[r2SCAN+rVV10] a 6-atom Mo cluster on Si(111), with one CH3 on each top Si atom (remark: this method missed its lab check; reactions weren't searched for, so a lower one may exist): energy of the surface-bond-breaking configuration relative to the lowest-energy intact configuration = -5.78 eV
[r2SCAN ΔSCF on r2SCAN+rVV10 geometries] bare NiSi(010), in the setting Pnma, whose b is the shortest axis, I atom (bonded to Ti, and to Si of the surface) of intact adsorbed TiI4, coverage 0.89 per nm² (remark: its lab check passed, but had no case like this; the thin slab distorts; the surface is metastable, as it has a lower form; partly dissociated, with a bond stretched by over 18%; at best metastable, as a reacted form is lower): EB(I 3d5/2) (EF = 0, calibrated to one experimental line) = 619.18 eV
[DFT-r2SCAN] Co at the coincidence-lattice interface of Ru(0001) on Ti(0001), 1.01 nm² of interface per solute atom, supercell with 16:13 surface cells, rotation angle 13.9°, in-plane strains in Ti of 2.2% and 2.2% (remark: not checked against measurements; an idealized interface, with no sites tried inside the Ti; the conductor would break within itself first): segregation energy E_seg^surf for the Ti free surface exposed by fracture, measured from a substitutional bulk Ru site (< 0 if bound) = -0.34 eV
[ωB97X-D3(BJ)] ZrCl4 + SiF4 → ZrCl3F + SiClF3 (gas-phase ligand exchange): length of the newly formed Zr–F bond in the first product = 1.88 Å, Zr-F Mayer BO (bond formed, product 1) = 0.98, Hirshfeld charge of Zr in the first product = 0.74 e, Si-Cl bond length in the second product (bond formed by the reaction) = 2.00 Å, BO_Mayer(Si–Cl) of the new bond in product 2 = 1.28, partial atomic charge of silicon in the second product (Hirshfeld method) = 0.59 e
[PBEsol at r2SCAN's lattice] 3C-carborundum (F-43m), complex formed by Si-site Al and Si-site P (AlSi–PSi), 3C polytype, charge 0, Cs symmetry, atom: the defect's P, with 4 C as neighbours: highest single-atom vibrational wavenumber with all other atoms frozen = 531 cm^-1
[r2SCAN + T-matrix and Boltzmann transport] ZnInGaO4 (R3m), Ca on Zn's site, ordered model, neutral, 1e20 defects/cm³ (remark: this method missed its lab check; the real, disordered material conducts heat much less well): average inverse phonon lifetime due to defects at 0.5 THz = 0.040 ns⁻¹, average inverse phonon lifetime due to defects at 1 THz = 0.61 ns⁻¹, average inverse phonon lifetime due to defects at 1.5 THz = 4.8 ns⁻¹
[r2SCAN+rVV10] t-phase Hf0.5Zr0.5O2 (space group P42/nmc) with 6.25 cation% Al and 6.25 cation% Ta, Hf14Zr14Al2Ta2O64 SQS supercell, one configuration, matched to the polar phase's (001) plane at +2% biaxial strain, own lowest-energy orientation (remark: this method missed its lab check; the tetragonal cell is distorted, and is tetragonal only on average): E_rel (reference: monoclinic film) = 71.0 meV per formula unit
[PBEsol ΔSCF on r2SCAN+rVV10 geometries] bare β-Si3N4(0001), O atom (bonded to C and Si, and to Si of the surface; O-C 1.49 Å, O-Si 1.85 Å, O-surface Si 1.75 Å) of intact adsorbed Si(OEt)4, coverage 0.67 per nm² (remark: its lab check passed, but had no case like this; the surface is metastable, as it has a lower form; partly dissociated, with a bond stretched by over 18%): binding energy Eb of the oxygen 1s level with respect to the vacuum level of the surface without adsorbates (calibrated to one measured line) = 539.21 eV
[harmonic transition-state theory on rev-vdW-DF2] surface reaction ZrBr4* + AlI3* → AlBrI3* + ZrBr3* on an Al-terminated (110) slab of D0_23 ZrAl3 (remark: this method missed its lab check on barriers; further bonds break past the saddle): log10 of the forward rate coefficient in s⁻¹ per surface site at 200 °C, for unit coverages of the reactants = -3.5, log10 of the forward rate coefficient in s⁻¹ per surface site at 300 °C, for unit coverages of the reactants = -0.6, log10 of the forward rate coefficient in s⁻¹ per surface site at 400 °C, for unit coverages of the reactants = 1.5, log10 of the reverse rate coefficient in s⁻¹ per surface site at 300 °C, for unit coverages of the reacting species = 12.3
[ωB97M-V//r2SCAN+rVV10] clean AlN (10-10), reaction Al(CH3)3(g) → Al(CH3)2* + CH3* (dissociative adsorption; Al(CH3)2 goes to the N atom and CH3 to the Al atom) at two top atoms that face each other across a trough (bare Al and bare N), surface cell area 1.23 nm² (remark: r2SCAN+rVV10 missed its lab check on barriers; the saddle may be that of another motion): forward reaction barrier from the adsorbed state = 0.39 eV, apparent barrier referenced to separated reactants = -2.67 eV, reverse activation energy = 0.73 eV
[HISS] oxygen vacancy in amorphous Ga–Zn–O (Ga:Zn = 1:5) (remark: a learned potential made the glass; not checked against measurements): sample-to-sample standard deviation of the ε(+2/0) charge transition level, each charge state at its most stable site = 0.24 eV
[rev-vdW-DF2] SiHCl3 adsorbed on Ni-terminated δ-Ni2Si(100) (axes b < a < c) precovered with 13.4 Si per nm², 1.05 nm² cell: sum of net atomic Bader charges over the adsorbate = -0.06 e, change in work function due to adsorption = 0.10 eV, harmonic ν_max of the adsorbate = 2191 cm^-1
[DFT-PBEsol] Pd diffusion within the Σ5 symmetric tilt grain boundary with (310) boundary plane and [001] tilt axis in fcc Cu (remark: the same calculation in r2SCAN missed its lab check): migration barrier of the Pd_Cu–V_Cu complex in the [001] direction = 1.00 eV, migration barrier of the Pd_Cu–V_Cu complex in the [1-30] direction = 1.20 eV, migration energy of the Pd interstitial or interstitialcy along [001] = 1.17 eV, migration energy of the Pd interstitial or interstitialcy along [1-30] = 1.29 eV
[r2SCAN-D4//ωB97X-D3(BJ)] gas-phase dissociative electron attachment e⁻ + RhCp(CO)(NCMe) → Rh(CO)(NCMe)⁻ (rearranged) + Cp, NCMe: acetonitrile (remark: not checked against measurements): 0 K thermochemical limit for the reaction = 1.10 eV
[TASK on r2SCAN+rVV10 geometries] 2H-MoSe2:O (P63/mmc, 6.25% Se-site substitution, [O] = 2.0×10²¹ cm⁻³), layered bulk, periodic dopants (q = 0), undoped r2SCAN+rVV10 cell, w/o SOC (remark: not checked against measurements): energy of the conduction valley at 0.25 of the way from K to H relative to the band edge in the undoped host = 0.033 eV, doping-induced change in the separation from the CB minimum of the conduction valley at 0.25 of the way from K to H = -0.249 eV, energy of the K valence-band valley below the valence-band maximum in the undoped host = 0.329 eV, doped-minus-undoped depth of the valence valley at K below the valence band edge = 0.210 eV
[PBEsol on HSE06 geometries] tetragonal rutile tin(IV) oxide, Sn-site Y (YSn), charge +1, spin 1, about C2v symmetry, nucleus: Sn with 6 O at 2.04 to 2.09 Å, 3.66 Å from the atom with the most spin, mean of 4 alike (remark: not a gapped ground state in this method): N↑ − N↓ in the atom's Voronoi cell = -0.001 electrons
[DFT-HSE06] HfO2 (Pca21), N on O's site next to Sr on Hf's site, in its lowest form at each charge (remark: the supercell may bias an open shell's anisotropy; not checked against measurements): thermodynamic transition level ε(0/-1) relative to the valence band maximum at a hydrostatic volumetric strain of -1.5% = 2.175 eV, thermodynamic transition level ε(0/-1) relative to the valence band maximum at a hydrostatic volumetric strain of +1.5% = 2.280 eV, defect level E(0/-1) − Ev, (001) biaxial strain of -2% = 2.136 eV, defect level E(0/-1) − Ev, (001) biaxial strain of +2% = 2.326 eV, ε(0/-1) − E_VBM under [100] uniaxial stress at -1% strain = 2.204 eV, ε(0/-1) − E_VBM under [100] uniaxial stress at +1% strain = 2.248 eV
[ωB97M-V/C-PCM//B3LYP-D4] the aqueous cleavage of the Si-N bond of Si(OH)-NH at a corner of the cage Si4(NH)6, whose other corners bear H (a cluster model of silicon nitride) by F⁻, 3 further explicit waters, etchant at 1 mol/L, associative path (remark: this method missed its lab check; ωB97M-V's Si-N barriers are far below those from measured etch rates): base-10 logarithm of the per-bond Eyring rate in s⁻¹ at 25 °C and an etchant concentration of 1 mol L⁻¹ = 3.0
[rev-vdW-DF2 with HSE06 band edges] rhombohedral perovskite lanthanum aluminium oxide, La-site Si (SiLa), Δμi = 0 for all elements, relative to the elemental phases (remark: not checked against measurements): formation energy with the Fermi level at midgap = 6.08 eV, preferred defect charge q with the electron chemical potential at mid-gap = 1 e
[HSE06 (relaxed in HSE06) + transition-state theory with r2SCAN prefactors] amorphous indium hafnium oxide (In:Hf = 5:1 in atomic ratio) with interstitial hydrogen, 155-atom model no. 3 (remark: a learned potential made the glass; the activation energy is too high, to judge by measurements on In-Ga-Zn oxides): diffusion activation energy of the defect (charge state +1, 100–400 °C) = 1.15 eV, Arrhenius pre-exponential of the diffusivity as log10(D0 in cm²/s), q = +1, T = 100–400 °C = -1.3
[optB88-vdW//rev-vdW-DF2] reaction IrCp(CO)2* → Ir(cyclo[CCHCHCHCH])(CO)2* + H* on Ir(111) precovered with 1.2 (Cp) per nm², 1.61 nm² surface supercell (remark: the same calculation in rev-vdW-DF2 missed its lab check on clean surfaces' barriers; an adsorbate's ring lies on the surface, and has nearly left its metal): forward barrier Ea,fwd, referenced to the adsorbed reactant = 0.85 eV
[HSE06 on r2SCAN geometries] amorphous In-Zn-O with In:Zn = 2:1, O atom (bonded to 4 In; 3.51 Å from the defect) at interstitial H (charge +1; as a hydroxyl; nearest metals Zn at 2.4 Å, In at 2.6 Å, Zn at 2.8 Å, In at 2.9 Å and In at 2.9 Å) (remark: such values missed their lab check; a learned potential made the glass): C_Q(¹⁷O) = -2.15 MHz
[DFT-HSE06] an O vacancy near the interface of Al2O3/SiO2 on Si(001), 2.6 Å into the amorphous SiO2 from interface 4, the lower (001) face of Si against SiO2, at a site bonded to 2 Si (remark: one site in one model; a metastable level; the defect moves or rebonds away from this site; this method missed its lab check): thermodynamic charge-state transition energy (+2/+1) from the top of the silicon valence band = 0.42 eV, E_CBM(Si) − ε(+2/+1) = 0.70 eV, thermodynamic charge-state transition energy (+2/+1) measured from the valence band top of amorphous Al2O3 = 3.59 eV, separation between the amorphous Al2O3 conduction-band edge and the +2/+1 trap level, EC − Et = 1.84 eV, thermodynamic charge-state transition energy (+2/+1) measured from the valence band top of amorphous SiO2 = 4.08 eV, separation between the amorphous SiO2 conduction-band edge and the +2/+1 trap level, EC − Et = 3.40 eV
[harmonic transition-state theory on r2SCAN+rVV10//rev-vdW-DF2] Cu(acac)2* → Cu(acac)* + acac* step on θ-phase CuAl2(001), Al-terminated, bearing 2.7 adsorbed CH3CH(CH2)CH3 per nm², 1.83 nm² cell, acac: acetylacetonate (remark: the same calculation in rev-vdW-DF2 missed its lab check on clean surfaces' barriers; the surface itself rearranges; the layer rearranges into a higher form than its reference, and a lower one may exist; the search may have missed a lower arrangement of the layer; may be too fast, as any rise to the separated fragments isn't counted): common logarithm of the reaction probability per surface collision from the gas phase at 300 °C, layer blocking not included = 0.0